## CI3F3Si [C2/m], at 1.5 GPa
rVV10 results
CBM effective mass: 0.96 m_e

## GeS2 [I-42d]
PBEsol+D3(BJ) results
remark: doubtful: it relaxed to a cell whose proportions differ from the given one's by over 8%
CBM effective mass: 0.56 m_e

## Cs2Rb2HgSb2 [R-3m], +2% biaxial strain in the (0001) plane
r2SCAN results
CBM effective mass: 0.29 m_e

## B2PAs [I-42d, no. 122]
TASK results
CBM effective mass: 0.28 m_e

## carbon diselenide [P4_2/mnm, no. 136], at 3 GPa
HSE06+D3 results
CBM effective mass: 0.62 m_e

## half-Heusler VCoGe
AM05 results
CBM effective mass: 0.38 m_e

## Rb2CaH4 [I4/mmm, no. 139]
BEEF-vdW results
CBM effective mass: 0.81 m_e

## La3TiO4Cl5 [Pnma, no. 62], -2% equibiaxial strain in (100)
PBEsol results
CBM effective mass: 2.12 m_e

## FrKAlAgCl6 [F-43m, no. 216]
SCAN results
CBM effective mass: 0.33 m_e

## CaGeCl4 [C2/m], on the lattice of CaSnCl4
r²SCAN-L results
remark: doubtful
CBM effective mass: 0.90 m_e

## Ga6S2OSe6 [Imm2, no. 44], lattice fixed to that of Al6S2OSe6
r2SCAN results
CBM effective mass: 0.22 m_e

## C6H3Cl2NO2 [P2_1/m, no. 11], at 6 GPa
r²SCAN+D4 results
CBM effective mass: 1.77 m_e

## silica [P2_1, no. 4]
PBEsol results
CBM effective mass: 0.55 m_e
measured: SiO2 (amorphous): electron mass 0.5 m_e (film, tunnelling effective mass, thermally grown thin oxide, Fowler-Nordheim tunnelling)

## Sr2ScBiSn2O9 [Cmmm]
MS2 results
CBM effective mass: 0.54 m_e

## Cl [I-43m]
GLLB-SC results
CBM effective mass: 1.42 m_e

## MgTiSi2O7 [C2, no. 5]
mBJ results
remark: doubtful
CBM effective mass: 8.12 m_e

## LiLuNiPb [F-43m, no. 216]
LDA results
CBM effective mass: 0.67 m_e

## Hg3Zn2S5 [R3m, no. 160]
rMS-RPBEl results
remark: doubtful: the gap is so narrow that the bands may be inverted
CBM effective mass: 0.05 m_e

## Zr3Pt2NiGe3 [P3m1, no. 156]
PBEsol results
CBM effective mass: 1.11 m_e

## C12H12S4 [P2_1/c, no. 14], at 2 GPa
r²SCAN+D4 results
CBM effective mass: 9.19 m_e

## KTlO [C2/m]
PBEsol results
CBM effective mass: 0.39 m_e

## ytterbium arsenate [I4_1/amd, no. 141], +1.5% uniaxial deformation along [001]
MS0 results
CBM effective mass: 0.42 m_e

## MgSnAs2O8 [C2/m, no. 12], lattice fixed to that of MgSnP2O8
PBEsol results
CBM effective mass: 0.36 m_e

## SrMnWO6 [P312]
SCAN+rVV10 results
remark: doubtful
CBM effective mass: 7.25 m_e

## C9H3BCl4F2N2 [P-1, no. 2], at 1.5 GPa
LDA results
CBM effective mass: 2.65 m_e

## Cs2PdSe2 [Immm, no. 71]
PBEsol results
remark: doubtful
CBM effective mass: 0.94 m_e

## Cs4Ag2PAs [Amm2, no. 38], +1.6% equibiaxial strain in (100)
PBEsol results
remark: doubtful
CBM effective mass: 0.36 m_e

## LiCuAlGaSe4 [Aem2, no. 39]
PBEsol results
CBM effective mass: 0.13 m_e

## CH4N2Se [P2_12_12, no. 18], at 1 GPa
HSE06+D3 results
CBM effective mass: 1.15 m_e

## C14H8Hg2I4S6 [P-1, no. 2]
r²SCAN+D3(BJ) results
CBM effective mass: 2.22 m_e

## SO2 [Aea2]
LDA results
CBM effective mass: 2.52 m_e

## Hf3ZrS8 [R-3m], +3.6% uniaxial strain along [1-100], other dimensions held
optB88-vdW results
CBM effective mass: 0.54 m_e